Calculated properties

r2SCAN predicts that the (010) surface plane of MoPt2-type Pt2W (3.9 Å film) has a density of states N(E) averaged over approximately E_F ± 0.2 eV of 1.113 states/eV per atom.

HSE06 predicts that ZnHgCdSe3 (P3m1) has a computed largest gap near E_F of 0.820 eV and a computed energy gap between occupied and unoccupied states of 0.820 eV.

PBEsol gives Pd6LaTe2 (I4mm) a density of states N(E) averaged over approximately E_F ± 0.2 eV of 0.507 states/eV per atom, a modulus of rigidity (Hill average) of 24.65 GPa, a VRH Young's modulus of 68.51 GPa, a C11 of 132.6 GPa, a C12 of 88.69 GPa and a C13 of 85.15 GPa.

PBEsol predicts that a neutral copper interstitial in ScSr2O3Cl (P4/nmm) (28-atom cell) (remark: doubtful: the moment doesn't fit the electron count, so bands are partly filled on this k-mesh) has a M_tot per cell of 0.748 μ_B and a largest on-site spin moment of 0.189 μ_B.

LDA gives Ti2CoPd (P4/mmm) a magnetic moment of 0.00 Bohr magnetons per atom.

r2SCAN+D3(BJ)-ATM gives La substituting for Sr in Sr3MoO6 (R-3) (1 in 12) (remark: doubtful: it includes the strain energy of another functional's geometry) a substitutional energy of -1.03 eV.

LDA predicts that InAg3Mg2 (Cmmm) has a density of states N(E) averaged over approximately E_F ± 0.4 eV of 0.229 states/eV per atom.

HSE06 predicts that the (11-20) surface of Mg6Ir2Ag (P-3m1) (4.5 Å film) (remark: doubtful: it includes the strain energy of another functional's geometry) has a surface energy σ of 0.86 J m⁻².

optPBE-vdW gives a cerium atom occupying a niobium lattice site in Nb2Cu3O8 (P-1) (1 in 4) (remark: not the ground state) a density of states N(E) averaged over approximately E_F ± 0.4 eV of 0.378 states/eV per atom, a spin polarization ratio near the Fermi energy of -9.47 %, a M_tot per cell of 2.646 μ_B and a largest on-site spin moment of 0.504 μ_B.

PBEsol gives WNi4 (I4/m) a density of states N(E) averaged over approximately E_F ± 0.4 eV of 1.010 states/eV per atom.

WC gives In2Zn3Se6 (R3) a computed energy band gap of 0.76 eV.

PBEsol gives YMoN3 (Pmc21) an E_f of -0.99 eV/atom.

revTPSS predicts that PdTcO4 (P2_1/c) has a density of states N(E) averaged over approximately E_F ± 0.4 eV of 0.517 states/eV per atom.

r2SCAN+D3(BJ)-ATM predicts that Cl substituting for S in Sc4ZnS2 (P21/m) (1 in 8) has a density of states N(E) averaged over approximately E_F ± 0.4 eV of 0.629 states/eV per atom.

r2SCAN+rVV10 predicts that johannsenite (MnCaSi2O6) (remark: not the ground state) has a largest on-site spin moment of 4.358 μ_B.

OFR2 predicts that a neutral gold-on-silver antisite (site 3 of 3) in Zn6Ag5Au (P-1) (24-atom cell) (remark: doubtful: the k-mesh, or the interpolation on it, may be too coarse) has a density of states N(E) averaged over approximately E_F ± 0.4 eV of 0.235 states/eV per atom.